Compound & System & Method & Remark & Result \\
\hline
SiMe4 adsorbed on β-Si3N4(0001) with 6.0 F and 6.0 NH per nm² & coverage 0.67 × 10¹⁴ cm⁻², molecular state & r2SCAN+rVV10 & - & net Bader charge on the adsorbate 0.03 e; vacuum level shift on adsorption -0.07 eV \\
ClF3 on fluorinated α-Al2O3(0001) with 15.3 bridging F/nm² & coverage 0.73 × 10¹⁴ cm⁻², molecular state & r2SCAN+rVV10 & - & net Bader charge on the adsorbate 0.00 e; vacuum level shift on adsorption -0.01 eV \\
(benzene)(1,3-cyclohexadiene)ruthenium adsorbed on TiN(111), with a full layer of NH in the places of the next N & coverage 1.08 × 10¹⁴ cm⁻², molecular state & r2SCAN+rVV10 & an idealized termination & net Bader charge on the adsorbate -0.01 e; work function change on adsorption 0.05 eV \\
CF2 adsorbed on bare GaAs(110) & coverage 0.74 per nm², intact & r2SCAN+rVV10 & a bond of the surface opens & net Bader charge on the adsorbate -0.73 e; vacuum level shift on adsorption 0.25 eV \\